With vdW-DF-cx, we obtain for K2Sr8Te9 [No. 166] a cell volume per atom of 37.0 Å³ per atom. Calculations on Cd3O9PbSi2 [No. 14] with DFT (r2SCAN) yield a formation enthalpy of -1.93 eV per atom. Calculations on Au3La2Sn5 [No. 36] with DFT (r2SCAN) yield a cell volume per atom of 26.0 Å³ per atom. Calculations on Nb6O [No. 12] with DFT (PBEsol) yield a formation enthalpy of -0.58 eV per atom. Calculations on As9Bi7O24 [No. 1] with DFT (r2SCAN) yield a formation enthalpy of -1.33 eV per atom. With r2SCAN+rVV10, we obtain for the Hg8Pd20Ta11(001) surface [No. 8] a surface energy of 0.52 J m-2. With DFT (r2SCAN), we obtain for N32ScZr23 [No. 6] a bulk modulus B of 205 GPa. With r2SCAN+rVV10, we obtain for Ca3NiP2 [No. 62] a shear modulus G of 38 GPa and an elastic modulus (E) of 95 GPa.